With r²SCAN, we obtain for Li3PaPu2Se6 (C2/m) a density of states at the Fermi energy including spin-orbit interaction of 0.68 per eV per atom. With r²SCAN, we obtain for Mn2Pt9In (P4/mmm) a density of states at the Fermi energy including spin-orbit interaction of 0.77 per eV per atom. With r2SCAN+rVV10, we obtain for YPuI4 (P2/m) a density of states at the Fermi energy including spin-orbit interaction of 0.69 per eV per atom. Calculations on MnFePt2 (P4/mmm) with r²SCAN yield a density of states at the Fermi energy including spin-orbit interaction of 0.38 per eV per atom and a cohesive energy including spin-orbit coupling of 5.05 eV atom⁻¹. Calculations on LaPdCuSn2 (P4/nmm) with r²SCAN yield a density of states at the Fermi energy including spin-orbit interaction of 0.41 per eV per atom. With r²SCAN, we obtain for NiInSn (F-43m) a density of states at the Fermi energy including spin-orbit interaction of 0.34 per eV per atom. Calculations on Pb2MgIrO6 (P2_1/c) with r²SCAN yield a density of states at the Fermi energy including spin-orbit interaction of 0.11 per eV per atom. With r²SCAN, we obtain for Ca2TaIr4Si3 (P-4m2) a density of states at the Fermi energy including spin-orbit interaction of 0.52 per eV per atom and a cohesive energy including spin-orbit coupling of 6.01 eV atom⁻¹.